DFT results

1. amorphous phase of In-Ga-Zn-O with 1:4:1 cation stoichiometry, O atom (bonded to 1 Ga and 2 Zn; 3.94 Å from the defect) at an O vacancy holding one H (charge +1; as H on metal; the missing O was bonded to 2 Ga and 1 Zn; nearest metals Ga at 1.9 Å, Ga at 1.9 Å, Zn at 2.3 Å, Zn at 3.6 Å and Zn at 3.7 Å): LAK on r2SCAN geometries (remark: such values missed their lab check; a learned potential made the glass) quadrupole coupling C_Q of ¹⁷O 2.86 MHz
2. amorphous gallium-zinc oxide (2:1 Ga:Zn), O atom (bonded to 2 Ga and 1 Zn at 1.83 to 2.09 Å), pristine, quenched model 8: LAK on r2SCAN geometries (remark: such values missed their lab check; a learned potential made the glass) quadrupole coupling C_Q of ¹⁷O -4.38 MHz